Simulation summary

ωB97M-V//ωB97X-D3(BJ) predicts that the gas-phase dissociation ZnCl2(py)⁻ → ZnCl(py) + Cl⁻ (py: pyridine) (remark: not checked against measurements) has a dissociation energy at 0 K of 2.25 eV.